Computed values

1. MgCdSSe (space group P3m1), +3% biaxial strain in the (0001) plane: HSE calculated min. direct gap 2.315 eV